1. Th2ZrH6 [I4/mmm]: r²SCAN+rVV10 volume 11.9 Å³ per atom
2. tetragonal VMo2Si6 [I4/mmm], spin-paired calculation: r²SCAN volume 13.1 Å³ per atom
3. KCu4Sb2 [R-3m]: r²SCAN magnetic moment 0.00 μB per atom
4. trigonal CrWCl6 [P312]: r²SCAN+U formation energy -1.24 eV per atom
5. KAgO [Cmcm]: r²SCAN density 4.34 g/cm³, energy above competing phases 103 meV/atom, cohesive energy 2.97 eV/atom; vs measured: KAgO (tetragonal, I-4): density = 4.01 g/cm³ (directly measured density)
6. Mn2OsPt3Zn2 [P4/mmm]: r²SCAN density 14.98 g/cm³, cohesive energy 4.80 eV/atom, states at Fermi level 0.543 per eV per atom
7. orthorhombic FeOCl [Pca2_1]: r²SCAN+U largest atomic moment 3.74 μB, magnetisation 0.00 T, lead of parallel spins over the best other order -191.9 meV per magnetic atom
8. cubic Cs2SeBr6 [Fm-3m]: rev-vdW-DF2 calculated band gap 1.56 eV
9. hexagonal CsNi3Sn4Ge [P6/mmm]: r²SCAN formation energy -0.18 eV per atom
10. CrF3 [R-3c]: GGA-PBE density 3.60 g/cm³, energy above competing phases -150 meV/atom, cohesive energy 4.55 eV/atom; vs measured: density = 3.8 g/cm³ (rhombohedral), cohesive energy = 4.35 eV per atom (heats of formation)
11. monoclinic VReO6 [Pc]: r²SCAN+rVV10 density 5.84 g/cm³, energy above competing phases 4 meV/atom, cohesive energy 5.77 eV/atom
12. tetragonal Sr2PtO2 [I4/mmm]: HSE calculated least direct gap 1.33 eV, density 7.77 g/cm³, energy above competing phases 85 meV/atom
13. HgCd3Se2I4 [Pm]: HSE calculated band gap 2.76 eV
14. orthorhombic Li2CO3 [Cmc2_1]: r²SCAN formation energy -2.00 eV per atom; vs measured: Li2CO3 (C2/c): formation enthalpy = -1215.9 kJ/mol (298 K)
15. CdTlAs [Pnma]: r²SCAN+rVV10 density 8.66 g/cm³, cohesive energy 2.38 eV/atom
16. tetragonal SrCaBi [I4/mmm]: r²SCAN shear modulus 25.1 GPa, Young's modulus 60 GPa